Calculations on Au₄Ca₂O₇S [P1, no. 1] (two dopants in close proximity) with r2SCAN+rVV10 yield a pair association energy (negative favors association) of -0.475 eV.